Simulation summary

Within r2SCAN with a full core hole, an O atom (neighbours Ga at 1.85 Å (which has 4 O), Ga at 1.87 Å (4 O), Ga at 1.91 Å (5 O); 2.41 Å from the defect) at an O vacancy (charge +2; the missing O was bonded to 1 In and 3 Ga; nearest metals Ga at 2.1 Å, Ga at 2.2 Å, Ga at 2.3 Å, In at 2.5 Å and Ga at 3.1 Å) in amorphous In-Ga-Zn oxide (In:Ga:Zn = 1:4:1) (1 eV broadening, energy scale calibrated to ZnO's measured peak) (remark: such values missed their lab check; a learned potential made the glass; includes a lasting rearrangement of the glass) is found to have an E$_{onset}$ (O K-edge, σ = 0.25 Mb) of 532.85 eV, a center of gravity of the O K-edge absorption from 528 to 548 eV of 538.94 eV, an energy position of peak 1 of 2 in the O K-edge X-ray absorption near-edge structure of 535.0 eV and an O K-edge XAS peak position (peak 2 of 2) of 538.1 eV.
Pd migration by the vacancy mechanism in PtAl2 (Fm-3m) (on Al's site, paired with a vacancy of Al) was studied in optB86b-vdW on r2SCAN geometries (remark: not checked against measurements; activation energies built on it missed their lab check), where its activation energy for migration in three dimensions equals 1.35 eV and its energy of the highest solute–vacancy exchange transition state above the lowest-energy solute–vacancy pair equals 1.35 eV.
The point defect Mn$_{\mathrm{B}}$ in cubic boron arsenide (net spin 3 μB at charge +1 and 4 μB at charge 0) was studied in HSE06 hybrid DFT (remark: may be a broken-symmetry spin state; such energies were too low in their lab check), where its vertical emission energy for radiative electron capture at charge state +1 equals 1.70 eV and its E$_{abs}$ for hole photoemission to the valence band from q = +1 (vertical) equals 0.12 eV.
Within TASK, an O vacancy near the Al$_{2}$O$_{3}$/4H-SiC(0001) interface (0.8 Å into the amorphous Al2O3 from interface 1, the Si face, (0001), of 4H-SiC against Al2O3) (remark: one site in one model; a metastable level in HSE06; includes a wider rearrangement of the stack; the same calculation in HSE06 missed its lab check) is found to have a Fermi level above the 4H-SiC VBM at which charge states +1 and 0 have equal formation energy of 0.73 eV.
parallel bilayer MoSi$_{2}$N$_{4}$, AbBcBbA BcCaCcB → AbBcBbA CaAbAaC sliding (at -2% biaxial strain, sites lettered from the bottom, anions in capitals) was studied in rev-vdW-DF2 (remark: the same calculation in r2SCAN+rVV10 missed its lab check), where its Frenkel–Kontorova width of a shear-type domain wall equals 7.95 nm.
The point defect K$_{\mathrm{i}}$ in hexagonal germanium dioxide was studied in HSE06 hybrid DFT (remark: a lower state may be missing; a further charge may be stable; this method missed its lab check), where its maximum stable charge state equals 1 e and its minimum stable charge state equals 0.00 e.
Within harmonic transition-state theory on RPBE//rev-vdW-DF2, Al(CH$_{3}$)$_{2}$Cl* → Al(CH$_{3}$)Cl* + CH$_{3}$* on RuAl(100) with Al termination and a CH$_{3}$ precoverage of 6.5 per nm² (1.07 nm² cell) (remark: the saddle has no imaginary mode on a rigid slab; the layer rearranges into a higher form than its reference, and a lower one may exist; may be too fast, as any rise to the separated fragments isn't counted) is found to have a common logarithm of the reaction probability per surface collision from the gas phase at 300 °C, layer blocking not included of -32.9.
A surface Hf atom (bonded to 5 O, and to P of the adsorbate; 0.9 Å below the adsorbate-free surface's top heavy atom) beside intact adsorbed PH3 on bare monoclinic HfO2(001) (coverage 0.95 per nm²) was studied in r2SCAN ΔSCF on r2SCAN+rVV10 geometries (remark: its lab check passed, but had no case like this; the surface is metastable, as it has a lower form; its calibration, in a metal, may not carry over; less sure for a transition metal in a compound), where its Hf 4f7/2 BE (vs. E$_{vac}$ of the adsorbate-free surface, one-point calibration to experiment) equals 22.06 eV.
the H interstitial near the interfaces of a Hf$_{0.5}$Zr$_{0.5}$O$_{2}$/SiO$_{2}$/Si(001) gate stack (0.7 Å into the amorphous SiO2 from interface 1, the upper (001) face of Si against SiO2, bonded to 2 Si at charge +1, bonded to 1 Si at charge -1, Fermi level at the VBM of Si, against H2 molecules) was studied in r2SCAN meta-GGA (remark: one site in one model; not converged with the cell's size; its depth differs with its charge; not checked against measurements), where its E$_{f}$ (q = -1) equals 1.62 eV.
Within HSE06 ΔSCF, an added O atom (bonded to 1 H at 0.96 Å and 1 Si at 1.67 Å with an angle of 114°; 0.1 Å into the amorphous SiO2 from the Si0.75Ge0.25/SiO2 interface at the channel's upper face) at an O vacancy with added H and OH (charge 0; 0.2 Å into the amorphous SiO2 from the Si0.75Ge0.25/SiO2 interface at the channel's upper face) in a stack of HfO$_{2}$/SiO$_{2}$ on s-Si$_{0.75}$Ge$_{0.25}$(001) (pseudomorphic to Si) (remark: atoms' shifts narrowly missed their lab check; one small model of the interface; the alloy is an ordered stand-in) is found to have a ΔE$_{B}$(O 1s) relative to the average inside the defect-free amorphous SiO$_{2}$ on the upper channel surface of -0.02 eV.
Within PBEsol on HSE06 geometries, a vacancy of Ge next to interstitial H in diamond-cubic Ge (Fd-3m) (at the measured lattice, charge 0, spin 1/2, about Cs symmetry, nucleus: Ge with 4 Ge at 2.44 to 2.49 Å, 5.89 Å from the atom with the most spin, mean of 2 alike) (remark: probably depends on the cell's size; sensitive to the k-mesh) is found to have a Voronoi atomic spin population ρ of 0.030 electrons.
The reaction OH* + N2H4 → NHNH2* + H2O (surface group's replacement) on hydroxylated α-Al2O3(0001), with 15.3 bridging OH per nm² (1.37 nm² cell) was studied in HSE06-D3(BJ)//r2SCAN+rVV10 (remark: not checked against measurements; a higher saddle may lie on the way; the product isn't quite the equation's), where its energy barrier relative to the adsorbed reactants equals 3.13 eV, its E$_{TS}$ relative to the separated reactants equals 2.46 eV and its activation barrier for the reverse reaction, starting from the adsorbed products equals 0.31 eV.